## AuAgLa₂ in R3m
r²SCAN results
crystallographic density D_x: 7.872 g/cc
average nearest-neighbor distance: 3.129 Å
a: 4.263 Å
length of lattice vector c: 23.43 Å
mean distance d_avg of the 6 nearest atoms from the Ag site: 3.156 Å